Calculated properties

At the r2SCAN+SOC level, Hf substituting for Ta (14-fold site) in Ta8V [I4/mmm] (1 in 24) shows a mean density of states in a window of roughly ±0.4 eV centred on EF of 1.389 states/eV per atom.
At the vdW-DF-C09 level, the neutral phosphorus vacancy (5-fold site) in Sc3Rh7P4 (scandium rhodium phosphide) [C2/m, No. 12] (28-atom supercell) shows a mean density of states in a window of roughly ±0.4 eV centred on EF of 0.503 states/eV per atom.
At the HSE06+D3(BJ) level, a bromine-on-selenium substitution (3-fold site) in Sb3Se4 [R-3m, No. 166] (1 out of 16) shows a mean density of states in a window of roughly ±0.4 eV centred on EF of 0.343 states/eV per atom.
At the HSEsol level, a zirconium-on-titanium substitution (site 3 of 3) in MgTi5N6 (magnesium titanium nitride) [C2/m, No. 12] (1 out of 15) shows a mean density of states in a window of roughly ±0.4 eV centred on EF of 0.239 states/eV per atom.
According to MS-PBEl, Mo substituting for V in A15 V3Sn [Pm-3n] (1 in 24) has a mean density of states in a window of roughly ±0.4 eV centred on EF of 1.221 states/eV per atom.
At the optB86b-vdW level, Ti4WAl2C3 (titanium tungsten aluminum carbide) [R3m, No. 160] shows a mean density of states in a window of roughly ±0.4 eV centred on EF of 0.356 states/eV per atom.
At the HSE06 level, a tantalum-on-titanium substitution in Ca-Ti-Ir compound Ca2TiIr3 [P6_3/mmc, No. 194] (1 out of 6) shows a mean density of states in a window of roughly ±0.4 eV centred on EF of 0.495 states/eV per atom.
At the SCAN+rVV10 level, Hf2PSe [R3m, No. 160] shows a mean density of states in a window of roughly ±0.4 eV centred on EF of 0.537 states/eV per atom.